First-principles data

Ti3MnFe2Co2 (R-3m) | r2SCAN, with a core hole | mean Co 2p3/2 core-level binding energy from core-hole calculations 778.49 eV | ΔEB of Co 2p3/2 (max − min over sites) 0.00 eV
Cu3SiS4 (I-42m) | r²SCAN | ρ(300 K) for 8 nm × 8 nm wire (r2SCAN, SOC-corrected where applicable) 82.1 μΩ·cm | electron transport relaxation time τtr at 300 K (Drude model, r2SCAN, incl. any SOC correction) 12.2 fs | r2SCAN Ziman electron-phonon resistivity at 77 K, SOC-corrected where applicable 8.71 μΩ·cm | plasma frequency (r2SCAN, with any SOC correction) 2.61 eV | phonon-limited temperature coefficient of resistivity α (300 K) 0.387 % per K | resistivity anisotropy ρ_max/ρ_min (r2SCAN, with any spin-orbit correction) 1.05
B1 magnesium sulfide | r2SCAN+rVV10 | calculated Kane parameter Ep for the transition across the lowest direct bandgap 15.73 eV
kotulskite (palladium monotelluride) | GGA-PBEsol | shear modulus μ 24 GPa | Young modulus 67 GPa
monoclinic ZrTe4 (P21/m) | optB86b-vdW | net magnetic moment μ 0.00 μ_B/atom
monoclinic Ga3AlN4 (Cm) | B3LYP, of the electrons alone, at long wavelengths | birefringence 0.031 | real part of the refractive index 2.204
monoclinic AgZn2GaTe4 (Cm) | HSE | HSE06 Fermi surface complexity factor for electrons 0.8 | HSE06 electron effective mass along the lightest direction 0.13 m₀ | maximum eigenvalue of the electron effective mass tensor at the HSE06 level 0.19 m₀ | minimum same-k energy spacing from the lowest conduction band to the next near the conduction band minimum in HSE06 0.98 eV | assured electron complexity factor (HSE06) 0.8 | assured electron DOS mass mde calculated with the HSE06 hybrid functional 0.14 m₀
orthorhombic YTiB4 (Cmmm) | r²SCAN | net magnetic moment μ 0.08 μ_B/atom
orthorhombic Ti3ON (Imm2), spin-orbit: if heavy | linear response in r2SCAN | total EPC strength 0.69
cubic HfW (Pm-3m), (111) face | r²SCAN | surface formation energy 2.38 J m⁻²
trigonal Hf6CN2 (P-31m), (0001) face | r²SCAN | vacuum work function 4.72 eV
Zn2V3O8 (P63mc) | r2SCAN+U with the gap of HSE06, with independent particles | film extinction coefficient at 365 nm 0.30 | thin-film refractive index (n) at λ = 365 nm 2.29